Calculations on an adlayer of RhCp on Rh(211) (1.78 nm² cell) with rev-vdW-DF2 yield a work function at an adsorbate density of 2.2 nm⁻² of 3.92 eV, an average QTAIM (Bader) charge per adsorbate at 2.2 nm⁻² of -0.07 e, a work function at an adsorbate density of 2.8 nm⁻² of 3.86 eV, an average QTAIM (Bader) charge per adsorbate at 2.8 nm⁻² of -0.02 e, a work function at an adsorbate density of 3.4 nm⁻² of 3.78 eV and an average QTAIM (Bader) charge per adsorbate at 3.4 nm⁻² of -0.02 e.
Calculations on a coherently strained Mo film on bare cubic TaN(100) (3-ML overlayer) with r2SCAN+rVV10 (remark: includes a change of the substrate itself; a soft, vacancy-free slab, unlike the real crystal; the slab's layers can slide, which moves energies by 0.2 eV) yield a surface work function of 3.95 eV, a nearest-neighbor distance from the first layer to substrate N of 2.16 Å, a Bader atomic charge averaged over the first layer of 0.08 e, a magnitude of the Hirshfeld spin population N↑ − N↓ per atom in the top layer of 0.75 Bohr magnetons and a d-band center (ε$_d$) of the topmost layer relative to E$_F$ of -0.06 eV.
With rev-vdW-DF2, we obtain for an adlayer of atomic Si on Si-terminated C49-TiSi2(021) (axes a < c < b) (1.36 nm² cell) a work function at an adsorbate density of 15.5 nm⁻² of 4.83 eV and an average QTAIM (Bader) charge per adsorbate at 15.5 nm⁻² of -0.06 e.
Calculations on a freestanding 1.46 nm (100) film of PtAl (space group P2$_1$3) (12 layers of atoms, each face ending in aluminum and platinum, cut 0.92 Å above the Al/Pt layer beneath) with r2SCAN (remark: this method missed its lab check on elements' work functions) yield a Φ of 4.49 eV.
Calculations on CHC-covered Al-terminated Al$_3$Ti(110) (in-plane cell area 1.4 nm²) with rev-vdW-DF2 (remark: the surface itself rearranges; at best metastable in rev-vdW-DF2; may be far too high, as forms that rebuild the surface were set aside) yield a work function at an adsorbate density of 12.9 nm⁻² of 3.13 eV.
Calculations on an inhibitor layer of benzoic acid (bound by PhCOOH → C7H5O2* + ½ H2) on clean Ru(0001) surface (surface cell area 1.57 nm², 0.6 molecules nm⁻²) with r2SCAN+rVV10 yield a work function (WF) of 4.69 eV.
Calculations on a pseudomorphic Rh film on Mo(100) (2-ML overlayer) with r2SCAN+rVV10 (remark: the slab's magnetism may be an artefact; a stack has a lower form in a 2×2 cell) yield a surface work function of 4.63 eV, a nearest-neighbor distance from the first layer to substrate Mo of 2.54 Å, a Bader atomic charge averaged over the first layer of -0.46 e, a magnitude of the Hirshfeld spin population N↑ − N↓ per atom in the top layer of 0.33 Bohr magnetons and a d-band center (ε$_d$) of the topmost layer relative to E$_F$ of -1.44 eV.
Calculations on initially bare Mo(110), after adsorbing 7.2 H per nm² (0.84 nm² cell) with r2SCAN+rVV10 (remark: this method missed its lab check on level shifts) yield a surface work function of 4.72 eV and a modification-induced work function change, ΔΦ of 0.06 eV.
With rev-vdW-DF2//r2SCAN+rVV10, we obtain for initially bare Pt(111), after adsorbing 3.7 H per nm² (0.80 nm² cell) (remark: r2SCAN+rVV10 missed its lab check on level shifts; r2SCAN+rVV10's magnetism here may be an artefact) a surface work function of 5.75 eV and a modification-induced work function change, ΔΦ of -0.17 eV.
With PBEsol on rescaled r2SCAN geometries, we obtain for a freestanding 0.61 nm (111) film of cobalt disilicide (space group Fm$\bar{3}$m) (6-atomic-layer slab, Si-terminated on both sides, unrelaxed spacing of 0.77 Å to the subsurface Co layer, ordered N adlayer of 8.2 atoms/nm² on the top surface) (remark: this method missed its lab check on elements' work functions) a WF (avg. of top and bottom faces) of 5.46 eV.
With r2SCAN+rVV10, we obtain for Cl/W(110) with 7.1 Cl atoms nm⁻² adsorbed on the originally clean surface (surface area of 0.85 nm² per cell) (remark: this method missed its lab check on level shifts) a surface work function of 4.45 eV and a modification-induced work function change, ΔΦ of -0.49 eV.
Calculations on an adlayer of SiH on Ni/Si-terminated NiSi(010) (axes b < a < c) (1.16 nm² cell) with rev-vdW-DF2 (remark: a forced packing, past saturation) yield a work function at an adsorbate density of 14.7 nm⁻² of 4.51 eV and an average QTAIM (Bader) charge per adsorbate at 14.7 nm⁻² of 0.09 e.
With PBEsol on rescaled r2SCAN geometries, we obtain for a free-standing 0.63 nm thick (110) film of RuAl (space group Pm-3m) (3 atomic layers) (remark: this method missed its lab check on elements' work functions) a Φ of 4.81 eV.
Calculations on a free-standing 0.48 nm diameter [110] nanowire of Au (space group Fm-3m) (3 atoms per repeat) with PBEsol on rescaled r2SCAN geometries (remark: this method missed its lab check on elements' work functions) yield a Φ of 5.51 eV.
With rev-vdW-DF2, we obtain for an adlayer of atomic I on Al-terminated θ-CuAl2(001) (1.46 nm² cell) a work function at an adsorbate density of 6.2 nm⁻² of 4.96 eV, an average QTAIM (Bader) charge per adsorbate at 6.2 nm⁻² of -0.66 e, a work function at an adsorbate density of 6.8 nm⁻² of 4.96 eV and an average QTAIM (Bader) charge per adsorbate at 6.8 nm⁻² of -0.66 e.
With r2SCAN, we obtain for a freestanding 0.84 nm (10$\bar{1}$0) film of molybdenum phosphide (space group P$\bar{6}$m2) (asymmetric slab of 6 atomic layers, ordered H adlayer (9.7 atoms/nm²) on the P-terminated top surface) (remark: this method missed its lab check on elements' work functions) a WF (avg. of top and bottom faces) of 4.08 eV.
With rev-vdW-DF2, we obtain for NO adlayer on the Cu(111) surface (in-plane cell area 0.9 nm²) (remark: lies above a mixture of thinner and denser layers in rev-vdW-DF2) a work function at an adsorbate density of 15.5 nm⁻² of 6.15 eV and an average QTAIM (Bader) charge per adsorbate at 15.5 nm⁻² of -0.38 e.
Calculations on atomic N adlayer on Ir(211) (in-plane cell area 1.09 nm²) with rev-vdW-DF2 (remark: the surface itself rearranges; at best metastable in rev-vdW-DF2) yield a work function at an adsorbate density of 19.2 nm⁻² of 6.11 eV and an average QTAIM (Bader) charge per adsorbate at 19.2 nm⁻² of -0.74 e.
With RPBE on rescaled r2SCAN geometries, we obtain for a free-standing 1.02 nm thick (001) film of TiAl (space group P4/mmm) (indices of the four-atom cell, 5 atomic layers, both faces Al-terminated) (remark: this method missed its lab check on elements' work functions) a Φ of 4.00 eV.
Calculations on an adlayer of OH on N-terminated ε-TaN(10-11) (1.12 nm² cell) with rev-vdW-DF2 yield a work function at an adsorbate density of 0.9 nm⁻² of 4.04 eV, an average QTAIM (Bader) charge per adsorbate at 0.9 nm⁻² of -0.65 e, a work function at an adsorbate density of 3.6 nm⁻² of 3.71 eV, an average QTAIM (Bader) charge per adsorbate at 3.6 nm⁻² of -0.65 e, a work function at an adsorbate density of 5.4 nm⁻² of 3.60 eV and an average QTAIM (Bader) charge per adsorbate at 5.4 nm⁻² of -0.63 e.
With r2SCAN+rVV10, we obtain for a pseudomorphic Ag film on Ir(100) (2-ML overlayer) a surface work function of 4.32 eV, a nearest-neighbor distance from the first layer to substrate Ir of 2.89 Å, a Bader atomic charge averaged over the first layer of 0.10 e, a magnitude of the Hirshfeld spin population N↑ − N↓ per atom in the top layer of 0.00 Bohr magnetons and a d-band center (ε$_d$) of the topmost layer relative to E$_F$ of -4.53 eV.
Calculations on NH$_2$-covered Si-terminated Mo$_5$Si$_3$(110) (in-plane cell area 1.01 nm²) with rev-vdW-DF2 (remark: the surface itself rearranges) yield a work function at an adsorbate density of 15.9 nm⁻² of 2.56 eV.
With r2SCAN+rVV10, we obtain for one Zr atom on substrate-free graphene with a hexagonal six-atom vacancy whose 6 undercoordinated edge atoms are exchanged for O (as-landed position, N$_{sheet}$ = 66 with PBC) a work function on the side with the atom of 3.32 eV.
Calculations on a free-standing 1.11 nm thick (100) film of IrSi (space group Pnma) (12 atomic layers, both faces Si-terminated and cut 1.00 Å above the next Ir layer) with PBEsol on rescaled r2SCAN geometries (remark: this method missed its lab check on elements' work functions) yield a Φ of 5.00 eV.
With RPBE on rescaled r2SCAN geometries, we obtain for an unsupported Ø 0.45 nm nanowire with [010] axial orientation, made of Ru$_2$Si (space group Pnma) (wire stoichiometry Ru$_3$Si$_2$, 5 atoms in the 1D unit cell) (remark: this method missed its lab check on elements' work functions) a Φ of 4.17 eV.
With rev-vdW-DF2, we obtain for AlF adlayer on the Al/Rh-terminated RhAl(110) surface (in-plane cell area 1.01 nm²) (remark: the surface itself rearranges) a work function at an adsorbate density of 8.9 nm⁻² of 4.29 eV and an average QTAIM (Bader) charge per adsorbate at 8.9 nm⁻² of 0.73 e.
With r2SCAN, we obtain for a free-standing 0.79 nm diameter [100] nanowire of Mo3Al (space group Pm-3n) (16 atoms per repeat, as Al4Mo12) (remark: this method missed its lab check on elements' work functions; magnetic here, unlike the bulk, perhaps spuriously) a Φ of 4.19 eV.
With RPBE//r2SCAN+rVV10, we obtain for initially bare Al(100), after adsorbing 0.8 H per nm² (1.27 nm² cell) (remark: r2SCAN+rVV10 missed its lab check on level shifts) a surface work function of 4.23 eV and a modification-induced work function change, ΔΦ of -0.01 eV.
Calculations on a pseudomorphic Mg film on Zr(0001) (2-ML overlayer) with r2SCAN+rVV10 (remark: the slab's magnetism may be an artefact) yield a surface work function of 4.10 eV, a nearest-neighbor distance from the first layer to substrate Zr of 3.24 Å and a magnitude of the Hirshfeld spin population N↑ − N↓ per atom in the top layer of 0.00 Bohr magnetons.
With RPBE on rescaled r2SCAN geometries, we obtain for an unsupported Ø 1.23 nm nanowire with [2$\bar{1}$$\bar{1}$0] axial orientation, made of osmium (space group P6$_3$/mmc) (23-atom repeat unit) (remark: this method missed its lab check on elements' work functions) a Φ of 4.87 eV.
Calculations on pseudomorphic Fe on Au(111) (3 monolayers) with r2SCAN+rVV10 yield a surface work function of 4.13 eV, a nearest-neighbor distance from the first layer to substrate Au of 2.68 Å, a Bader atomic charge averaged over the first layer of 0.35 e, a magnitude of the Hirshfeld spin population N↑ − N↓ per atom in the top layer of 3.16 Bohr magnetons and a d-band center (ε$_d$) of the topmost layer relative to E$_F$ of -1.27 eV.
Calculations on a freestanding 0.71 nm (111) film of scandium trialuminide (space group Pm$\bar{3}$m) (3 monolayers) with PBEsol on rescaled r2SCAN geometries (remark: this method missed its lab check on elements' work functions) yield a Φ of 4.25 eV.